First-principles data

DFT (LDA) gives 4H-SiC (started as P63mc) (remark: doubtful: it includes the strain energy of another functional's geometry) a total-energy difference E − E_R3m of -0.10 meV atom⁻¹.
DFT-r2SCAN gives cubic perovskite BaTiO3 (remark: doubtful: it includes the strain energy of another functional's geometry) a total-energy difference E − E_R3m of 2.38 meV atom⁻¹.